{"compound": "zincblende GaP", "space_group": "F-43m", "system": "N(P)–H(i) center, charge 0, spin 1/2, about C3v symmetry, nucleus: P with 4 Ga at 2.36 Å, 9.97 Å from the atom with the most spin, mean of 3 alike", "method": "hybrid DFT (HSE06)", "remark": "the isotropic part lacks core polarization", "weakest principal phosphorus-31 hyperfine coupling [MHz]": 4.78, "³¹P principal hyperfine coupling constant (intermediate in magnitude) [MHz]": 5.02, "³¹P principal hyperfine coupling constant (largest in magnitude) [MHz]": 5.32}